{"formula": "(0001) surface of β-Si₃N₄ covered with NH₂ (6.0 nm⁻²) and NH (6.0 nm⁻²)", "case": "reaction Ga-N-H* + TiCl4 → Ga-N-TiCl3* + HCl (next cycle's ligand exchange; following N-H* + GaMe3 → N-GaMe2* + CH4 and then N-GaMe2* + NH3 → N-GaMe(NH2)* + CH4 and then N-GaMe(NH2)* + NH3 → N-Ga(NH2)2* + CH4; the grafted Ga is bonded to one N and one NH2 of the surface), calculated in a cell of 1.50 square nanometers", "xc": "r²SCAN+rVV10", "remark": "this method missed its lab check on barriers; a higher saddle may lie on the way", "reaction barrier with respect to the adsorbed initial state [eV]": 0.96, "ETS relative to the separated reactants [eV]": -1.12, "back-reaction barrier from the surface-bound products [eV]": 0.12}
{"formula": "α-cristobalite SiO₂(101) at a hydroxyl coverage of 4.9 nm⁻² (one OH per silanol Si)", "case": "reaction Zn-O-H* + Sn(NMe2)4 → Zn-O-Sn(NMe2)3* + HNMe2 (next cycle's ligand exchange; following O-H* + ZnMe2 → O-ZnMe* + CH4 and then O-ZnMe* + H2O → O-Zn(OH)* + CH4; the grafted Zn is bonded to one O and one OH of the surface), calculated in a cell of 1.63 square nanometers", "xc": "HSE06-D3(BJ)//r²SCAN+rVV10", "remark": "r2SCAN+rVV10 missed its lab check on barriers; the barrier may be largely the molecule's release from another site", "reaction barrier with respect to the adsorbed initial state [eV]": 0.44, "ETS relative to the separated reactants [eV]": -1.38, "back-reaction barrier from the surface-bound products [eV]": 0.49, "overall activation energy (maximum energy increase from any state to any later state, including desorption) [eV]": 0.75}
{"formula": "(2×1) Ge(100) with Cl on every dimer atom, one each", "case": "etch step (*Ge)2GeCl2 → the surface without it + GeCl2(g) (GeCl2 leaving; once the site has reacted with 1 HCl), simulation cell with a 1.28 nm² cross-section parallel to the surface", "xc": "RPBE//r²SCAN+rVV10", "remark": "r2SCAN+rVV10 missed its lab check on barriers; a lower path may exist; includes the strain of a crowded layer", "kinetic barrier [eV]": 0.89, "energy barrier of the back reaction from the adsorbed products [eV]": 0.84}
{"formula": "(2×1) dimer reconstruction of silicon (100) bearing one chemisorbed hydrogen atom on each dimer atom", "case": "reaction Si-H* + Ti(C5Me5)(OMe)3 → Si-Ti(C5Me5)(OMe)2* + MeOH (ligand exchange on a hydrogen-ended surface), calculated in a cell of 1.18 square nanometers", "xc": "HSE06-D3(BJ)//r²SCAN+rVV10 with a ωB97M-V cluster correction", "remark": "not checked against measurements; the saddle may be that of another motion", "reaction barrier with respect to the adsorbed initial state [eV]": 1.30, "ETS relative to the separated reactants [eV]": 0.43, "back-reaction barrier from the surface-bound products [eV]": 0.09, "overall activation energy (maximum energy increase from any state to any later state, including desorption) [eV]": 1.31}